Simulation summary

Formula	Method	Remark	Transition-state energy with the helper on nitride [eV]	Ratio of additive-assisted to total nitride etch rate	ETS (additive-assisted, on oxide) [eV]	log10 of the nitride etch rate in nm/min	log₁₀ of the nitride selectivity S_nitride
HF/HCOOH at 250 °C and 3000 Pa	PBE-D3	the pressure is the additive's, beside 1,000 Pa of HF	-0.55	0.89	0.03	0.39	3.85